Calculated properties

| compound | space group | functional | volume [Å³/atom] |
|---|---|---|---|
| F4NaTl2 | No. 12 | r²SCAN+rVV10 | 17.2 |
| CdF6Mg2 | No. 162 | r²SCAN | 12.2 |
| Cu4Er2P5 | No. 139 | r²SCAN | 15.7 |
| AgBa2Pt | No. 11 | r²SCAN | 32.8 |